First-principles data

Crystal; Symmetry; System; measured; Theory; Remark; Result
LaBiF₆; Pm; -; -; HSE06 hybrid DFT; -; E_form -3.38 eV/atom
Na₃Al₅P₆; P31m; -; -; HSE06, on the structure from r2SCAN+rVV10, of the electrons alone, at long wavelengths; -; "n (HSE06) 2.550; HSE06 birefringence 0.300"
CaI₂ (calcium diiodide); Fd3̄m; -; CaI2 (P-3m1): formation enthalpy -1.85 eV/atom (298 K); r2SCAN+rVV10; -; E_form -1.84 eV/atom
CsZrVF₇; Cmcm; -; -; r2SCAN+U; -; calculated smallest valence-to-conduction band separation at the same k-point 2.50 eV
Ta₂CCl₂; R3̄m; spin polarization neglected; -; r2SCAN+rVV10; -; atomic volume 16.9 Å³/atom
Pd₄O₃Cl₂; I4̄m2; -; -; r2SCAN+rVV10; -; E_form -0.58 eV/atom
FeO (iron monoxide); I4̄m2; double counting: following, kelvin: 600; -; PBEsol+DMFT at 600 K; -; magnetic-ion contribution to the states at the poorer edge of that gap 0.0 %
MnSb₂Te₄ (manganese antimony telluride); R3̄m; -; -; DFT (PBE); -; atomic volume 31.7 Å³/atom
AgZrIO6; P312; -; -; the Bethe-Salpeter equation (on r2SCAN's bands); -; "Bethe-Salpeter binding energy Eb of the first singlet exciton 0.635 eV; exciton singlet–triplet splitting 47.7 meV"
Ag₂Sr(CO₃)₂; R3̄m; -; -; r2SCAN meta-GGA; -; "mass density 4.67 g/cc; signed distance to the hull of all other phases (positive above) 110 meV/atom; crystal binding energy relative to isolated atoms 5.09 eV/atom"
Ba₅Ni₅F₂₉; P1; -; -; r2SCAN+U; the magnetic order is undecided; "maximum local magnetic moment 0.88 μB; volume magnetization μ0M 0.02 T; lowest energy among non-FM spin configurations, referenced to FM 0.0 meV per magnetic atom"
YTaN₃; Pbam; -; -; r2SCAN meta-GGA; -; net magnetic moment μ 0.00 μ_B/atom
SrAu₂Al₂; P4/nmm; -; -; r2SCAN meta-GGA; -; net magnetic moment μ 0.00 μ_B/atom
Cs₂NaMn₃P₃; P4/nmm; -; -; r2SCAN+rVV10; -; "mass density 4.25 g/cc; signed distance to the hull of all other phases (positive above) 5 meV/atom; crystal binding energy relative to isolated atoms 3.32 eV/atom"
MnInCrS₄; Imma; -; -; r2SCAN meta-GGA; -; atomic volume 20.2 Å³/atom
K2PbO2; Cm; -; -; HSE06+D3; -; calculated band gap 2.85 eV
K2CoV2O7; P-421m; -; -; r2SCAN+U; -; E_form -2.26 eV/atom
K₂Co₂F₉; P3m1; -; -; r2SCAN+U; -; calculated band gap 1.43 eV
Fe₅O₃Cl₉; Amm2; -; -; r2SCAN+U+rVV10; -; "maximum local magnetic moment 3.94 μB; volume magnetization μ0M 0.00 T; lowest energy among non-FM spin configurations, referenced to FM -52.2 meV per magnetic atom"
TlLaO₂; R3̄m; start: r²SCAN; -; G0W0@r2SCAN; -; "G0W0-corrected r2SCAN minimum direct band gap 2.82 eV; r2SCAN-based G0W0 direct–fundamental gap difference 0.11 eV"
Ti₃Ta₂N₆; C2/m; -; -; r2SCAN meta-GGA; -; E_form -1.63 eV/atom
HgAsO₃; P3̄1m; -; -; HSE06 hybrid DFT; -; calculated band gap 2.53 eV
Y₂ScB₄N; R3m; -; -; r2SCAN meta-GGA; -; E_form -0.99 eV/atom
titanite (calcium titanosilicate); C2/c; -; density 3.5 g/cm³ (titanite); r2SCAN meta-GGA; -; "mass density 3.54 g/cc; signed distance to the hull of all other phases (positive above) -28 meV/atom; crystal binding energy relative to isolated atoms 6.51 eV/atom"